Q: What does r²SCAN+SOC + Boltzmann transport with a constant mean free path give for LaGaBi2 (P6/mmm) (r2SCAN lattice parameters and atomic positions) (remark: the same calculation in r2SCAN missed its lab check; without dispersion, so weakly bound layers or chains may lie too far apart; a component's sign depends on the scattering that is assumed; so anisotropic that a polycrystal's value can lie far from the mean)?
A: The low-field Hall coefficient R0 for H ∥ a at T = 295 K is -9.99 ×10⁻¹⁰ m³/C, the RH (ordinary, B → 0, B ∥ c, T = 295 K, negative if electron-like) is 26.6 ×10⁻¹⁰ m³/C and the ordinary Hall effect (OHE) coefficient averaged over orientations at 295 K (weak field, negative for electrons) is 2.20 ×10⁻¹⁰ m³/C.

Q: What does r²SCAN+SOC + Boltzmann transport with a constant relaxation time give for ζ′-Au5Sn (r2SCAN lattice parameters and atomic positions) (remark: the same calculation in r2SCAN missed its lab check on Hall coefficients for a constant mean free path; the mean Hall coefficient's sign depends on the scattering that is assumed)?
A: The low-field Hall coefficient R0 for H ∥ a at T = 295 K is -0.667 ×10⁻¹⁰ m³/C, the RH (ordinary, B → 0, B ∥ c, T = 295 K, negative if electron-like) is 0.899 ×10⁻¹⁰ m³/C and the ordinary Hall effect (OHE) coefficient averaged over orientations at 295 K (weak field, negative for electrons) is -0.145 ×10⁻¹⁰ m³/C.

Q: What does r²SCAN + Boltzmann transport with a constant mean free path give for Pd5InP (P4/mmm) (r2SCAN lattice parameters and atomic positions) (remark: this method missed its lab check; a component's sign depends on the scattering that is assumed; the bands' parts of the mean Hall coefficient nearly cancel, so unequal scattering could change even its sign)?
A: The low-field Hall coefficient R0 for H ∥ a at T = 295 K is -2.52 ×10⁻¹⁰ m³/C, the RH (ordinary, B → 0, B ∥ c, T = 295 K, negative if electron-like) is 5.68 ×10⁻¹⁰ m³/C and the ordinary Hall effect (OHE) coefficient averaged over orientations at 295 K (weak field, negative for electrons) is 0.218 ×10⁻¹⁰ m³/C.

Q: What does LAK + Boltzmann transport with a constant relaxation time give for SrSn4 (Cmcm) (r2SCAN structure, axes a < c < b) (remark: the same calculation in r2SCAN missed its lab check on Hall coefficients for a constant mean free path)?
A: The low-field Hall coefficient R0 for H ∥ a at T = 295 K is 0.954 ×10⁻¹⁰ m³/C, the ordinary Hall effect (OHE) coefficient in a weak b-axis magnetic field at 295 K (negative for electrons) is 1.54 ×10⁻¹⁰ m³/C, the RH (ordinary, B → 0, B ∥ c, T = 295 K, negative if electron-like) is -0.710 ×10⁻¹⁰ m³/C and the ordinary Hall effect (OHE) coefficient averaged over orientations at 295 K (weak field, negative for electrons) is 0.594 ×10⁻¹⁰ m³/C.